Calculated properties

HgPb$_3$S$_2$Te$_2$ (P4/mmm)
functional: MACE-MPA-0 (machine-learned potential)
formation energy: -0.33 eV atom⁻¹

KLaTi2O6 (Fm-3m)
functional: DFT-PBE
formation energy: -2.99 eV atom⁻¹